DFT results

When a vacant Si site near the SiO2/Si(001) interface (structural model 3) (4.9 Å into the Si from interface 1, at a site bonded to 4 Si) is calculated with HSE06 (remark: one site in one model; a nearby site is lower; a lower state of another sort isn't counted; a broken-symmetry spin state; this method missed its lab check), the Et − Ev (+1/0), Si is 0.12 eV, the Ec − E(+1/0), Si is 1.00 eV, the (+1/0) charge transition level above the VBM of amorphous SiO2 is 3.54 eV, the energy from the +1/0 transition level up to the amorphous SiO2 CBM is 3.93 eV, the Et − Ev (0/-1), Si is 0.66 eV and the Ec − E(0/-1), Si is 0.47 eV.

When a Si vacancy defect near the (001) Si/HfSiO4 interface (1.8 Å into the Si from interface 1, the upper (001) face of Si against HfSiO4, at a site bonded to 4 Si) is calculated with r²SCAN (remark: one site in one model; the defect moves or rebonds away from this site; includes a wider rearrangement of the stack; not converged with the cell's size; the same calculation in HSE06 missed its lab check), the Et − Ev (0/-2), Si is 0.54 eV.